Computed values

[r2SCAN+SOC] Cd2Fe3Si (R-3m), +2.4% biaxial strain in the (0001) plane: average DOS within approximately ±0.2 eV of the Fermi level = 0.487 states/eV per atom, largest atomic spin magnetic moment = 2.664 μB, maximum absolute m_orb over all atomic sites = 0.053 μB
[r2SCAN+SOC] antiperovskite Sc3InN (Pm-3m), -3.6% uniaxial strain along [110]: average DOS within approximately ±0.2 eV of the Fermi level = 0.462 states/eV per atom, ΔE vs. the undeformed cell = 16.40 meV atom⁻¹, uniaxial normal stress (compression negative) = -8.521 GPa
[r2SCAN] Ga2AlN2As (P3m1): average DOS within approximately ±0.2 eV of the Fermi level = 0.128 states/eV per atom
[rVV10] Ti5VNiPd (Pmm2), +4.5% (100) biaxial strain: average DOS within approximately ±0.2 eV of the Fermi level = 1.287 states/eV per atom
[GFN1-xTB (tight binding)] SnGe5C2 (R3m), -0.75% (0001) biaxial strain: average DOS within approximately ±0.2 eV of the Fermi level = 0.123 states/eV per atom, ΔE vs. the undeformed cell = 0.794 meV atom⁻¹, average in-plane stress (tensile positive) = -0.996 GPa
[LDA] HfAu2Ga (P4/mmm): average DOS within approximately ±0.2 eV of the Fermi level = 0.663 states/eV per atom, average electron speed at the Fermi level = 5.319 10⁵ m/s
[vdW-DF2] In2YSi2 (I4/mmm), constrained to the Mg2YSi2 lattice: average DOS within approximately ±0.2 eV of the Fermi level = 0.520 states/eV per atom
[vdW-DF] Y2Cu6B (Fm-3m): average DOS within approximately ±0.2 eV of the Fermi level = 0.668 states/eV per atom
[HSE12s] Zr7Au (P4/mmm), on the lattice of Nb7Au: average DOS within approximately ±0.2 eV of the Fermi level = 0.821 states/eV per atom
[PBEsol] HfMoVN3 (Imm2): average DOS within approximately ±0.2 eV of the Fermi level = 0.572 states/eV per atom
[r2SCAN+SOC] Mg2Sc2Au3Zn (P-4m2): average DOS within approximately ±0.2 eV of the Fermi level = 0.468 states/eV per atom
[WC] VRuNiAu (Pmmm): average DOS within approximately ±0.2 eV of the Fermi level = 0.844 states/eV per atom, average electron speed at the Fermi level = 2.418 10⁵ m/s, spin polarisation near the Fermi level = 48.80 %, largest atomic spin magnetic moment = 0.569 μB
[PBEsol] TiPtPd (P4/nmm): average DOS within approximately ±0.2 eV of the Fermi level = 0.610 states/eV per atom
[r2SCAN] TiPd7 (I4/mmm), -1.2% (100) biaxial strain: average DOS within approximately ±0.2 eV of the Fermi level = 0.803 states/eV per atom, ΔE vs. the undeformed cell = 2.319 meV atom⁻¹, average in-plane stress (tensile positive) = -2.086 GPa
[PBEsol] InB3As4 (P-4m2): average DOS within approximately ±0.2 eV of the Fermi level = 0.072 states/eV per atom
[optB86b-vdW] Ti2PdAg (Fm-3m): average DOS within approximately ±0.2 eV of the Fermi level = 1.585 states/eV per atom, average electron speed at the Fermi level = 2.245 10⁵ m/s, spin polarisation near the Fermi level = 19.39 %, largest atomic spin magnetic moment = 0.418 μB